We ran r2SCAN meta-GGA on GaY4PS2 (P2/m) and found that its density of states within about 0.2 eV of the Fermi level is 0.225 states/eV per atom.

When monoclinic aluminum orthoniobate (ε_biax = -1% in the (001) plane) is calculated with r2SCAN meta-GGA, the volume is 11.6 Å³/atom.

When CuTa2CS2 (P3m1) is calculated with HSE06 hybrid DFT, the volume is 14.6 Å³/atom.

We ran r2SCAN+SOC on AlZn2Au (I-4m2) and found that its computed band gap is 0.00 eV.

We ran DFT (PBEsol) on SnInNi2 (Cmcm) and found that its volume is 15.2 Å³/atom.

When ScY3Mg2 (P4/mmm) is calculated with r2SCAN meta-GGA, the lowest optical phonon at the zone centre (negative if imaginary) is 74.04 cm⁻¹.

When Ca3HgF8 (Pm-3m) is calculated with mBJ, the mean electron mass is 1.19 m_e.

We ran DFT-LDA on NaAgTe (P4/nmm) and found that its volume is 23.7 Å³/atom.